Si(111) surface with each topmost Si atom bonded to one H atom, etch step (*Si)SiF3 + HF(g) + H2O(g) → *SiH + H2O(g) + SiF4(g) (HF breaking the last Si-Si back bond, with H2O as the proton's relay), cell area 1.15 nm²
functional: r2SCAN+rVV10
change in zero-point energy from the adsorbed reactant to the transition state: -0.01 eV
zero-point energy correction to the TS energy with respect to the isolated reactants: 0.15 eV
E_coads(with ZPE) − E_coads(without ZPE) for both molecules before reaction: 0.16 eV
ZPE(separated products) − ZPE(separated reactants): 0.02 eV